Q: What does LAK on r2SCAN geometries give for an O atom (bonded to 3 In and 1 Zn; 3.67 Å from the defect) at interstitial H (charge -1; as H on metal; nearest metals Zn at 1.7 Å, In at 1.8 Å, Zn at 2.9 Å, Ga at 3.2 Å and In at 3.4 Å) in amorphous phase of InGaZnO4 (270 K/ps quench) (remark: such values missed their lab check; a learned potential made the glass; usually not the lowest form at this charge; includes a lasting rearrangement of the glass)?
A: The ¹⁷O quadrupolar coupling constant C_Q is -1.76 MHz.